First-principles data

When the TmAu(111)/BaMg₂Sb₂(0001) interface, lattice match 2 is calculated with r²SCAN+rVV10 with HSE06 band edges (remark: this method failed a lab check: a barrier's change between two metals on one substrate; 4f levels left out), the Φ_Bn is 0.644 eV and the Φ_Bp is 0.522 eV.
When aluminum(111) on top of fluorite-structured calcium fluoride (111) is calculated with r²SCAN+rVV10 with HSE06 band edges, the Φ_Bn is 2.77 eV.
When the vanadium nitride (100)/bismuth oxyiodide (001) interface is calculated with r²SCAN+rVV10 with HSE06 band edges (remark: this method failed a lab check: a barrier's change between two metals on one substrate), the Φ_Bn is -0.499 eV and the Φ_Bp is 2.51 eV.
When the lead(100)/boron arsenide (110) interface is calculated with r²SCAN+rVV10 with HSE06 band edges (remark: this method failed a lab check: a barrier's change between two metals on one substrate), the Φ_Bn is 1.54 eV and the Φ_Bp is 0.217 eV.
We ran r²SCAN+rVV10 with HSE06 band edges on titanium nitride (001) on top of hafnium oxide (111) (baddeleyite type) and found that its Φ_Bn is 1.00 eV. In the lab, TiN on HfO2 shows a Schottky barrier for electrons of 2.6 eV (polycrystalline ALD film).
We ran r²SCAN with HSE06 band edges on a copper/zinc telluride (110) Schottky contact (remark: this method failed a lab check: a barrier's change between two contacts on one III–V crystal; this method failed a lab check: a barrier's change between two nitrides or other such compounds on Si or Ge) and found that its Φ_Bn is 1.06 eV and its Φ_Bp is 0.902 eV.
When a tungsten/In₂AsP(110) Schottky contact is calculated with r²SCAN with HSE06 band edges (remark: this method failed a lab check: a barrier's change between two contacts on one III–V crystal; this method failed a lab check: a barrier's change between two nitrides or other such compounds on Si or Ge), the Φ_Bn is -0.146 eV and the Φ_Bp is 0.897 eV.
When a dinickel silicide/germanium(110) Schottky contact is calculated with r²SCAN with HSE06 band edges, the Φ_Bn is 0.553 eV and the Φ_Bp is 0.0996 eV.
We ran r²SCAN+rVV10 with HSE06 band edges on the zirconium(101̄0)/gallium germanium telluride (0001) interface (remark: this method failed a lab check: a barrier's change between two metals on one substrate) and found that its Φ_Bn is 0.764 eV and its Φ_Bp is 0.0395 eV.
We ran r²SCAN+rVV10 with HSE06 band edges on the Ir₃Si(001)/triclinic HZO(001) [baddeleyite (001)] interface (remark: this method failed a lab check: a barrier's change between two metals on one substrate) and found that its Φ_Bn is 1.87 eV and its Φ_Bp is 3.50 eV.
We ran r²SCAN+rVV10 with HSE06 band edges on Au(111) on HfO2(101) (tetragonal zirconia structure) and found that its Φ_Bn is 2.90 eV. When Au on HfO2 is measured, the Schottky barrier for electrons is 3.7 eV (ALD film on (100) Si, internal photoemission).
We ran r²SCAN+rVV10 with HSE06 band edges on ruthenium(0001) on top of B-type pentoxide-structured tantalum pentoxide (111) and found that its Φ_Bn is 1.09 eV.